Calculations on Ba3Si2B6O16 (P-1) with r2SCAN meta-GGA yield a net magnetization of 0.00 μB/atom.

With r2SCAN meta-GGA, we obtain for EuAl2S4 (Fddd) (remark: the magnetic order is undecided) a net magnetization of 1.00 μB/atom.

With optB86b-vdW, we obtain for 2H-WSe2 a net magnetization of 0.00 μB/atom.

Calculations on TaON (C2/m) with r2SCAN meta-GGA yield a net magnetization of 0.00 μB/atom.

Calculations on CaNiIn3 (Pnma) with r2SCAN meta-GGA yield a net magnetization of 0.00 μB/atom.

With r2SCAN+U, we obtain for Fe2(SO4)3 (R-3) a net magnetization of 0.00 μB/atom.

With HSE06 hybrid DFT, we obtain for Cu2In2Te3S (C2) a net magnetization of 0.00 μB/atom.

With r2SCAN meta-GGA, we obtain for Zr3SiC2 (P63/mmc) a net magnetization of 0.00 μB/atom.